Computed values

r²SCAN+rVV10 with HSE06 band edges predicts that the point defect V_K in K2Te (Fm-3m) (optimal growth conditions for forming the defect) (remark: further charges may be stable) has a formation energy with the Fermi level at midgap of 0.86 eV.